DFT results

| Crystal | Case | Method | Remark | Ru 3d5/2 core-level binding energy relative to E$_F$ (calibrated against one experimental peak) [eV] | Ru 3d5/2 binding energy shift relative to the substrate peak [eV] |
|---|---|---|---|---|---|
| Ru(0001) fully covered with fcc-site H | surface Ru atom (bonded to 4 H and 9 Ru; 0.1 Å above the adsorbate-free surface's top heavy atom) beside adsorbed atomic N, coverage 0.99 per nm² | RPBE ΔSCF on r2SCAN+rVV10 geometries | at best metastable, as a reacted form is lower; a bond of the surface opens | 279.94 | -0.06 |